Computed values

[DFT-r2SCAN] In2B (indium boride) in C2/m: density = 6.41 g/cm³, cohesive energy = 3.61 eV/atom, states at Fermi level = 0.31 per eV per atom
[DFT-r2SCAN] CoAlB (cobalt aluminum boride) in I4/mmm (remark: the magnetic order is undecided): largest atomic moment = 0.49 μB, magnetisation = 0.00 T, size of the spin polarisation at Fermi level = 0.00 %, lead of parallel spins over the best other order = -1 meV per magnetic atom
[DFT-r2SCAN] thulium(II) telluride in P63/mmc: bulk modulus = 70 GPa [experimental value: TmTe (Fm-3m): bulk modulus 46 GPa]
[DFT-r2SCAN] ScVCoB6 (scandium vanadium cobalt boride) in P2/m: energy of formation = -0.64 eV per atom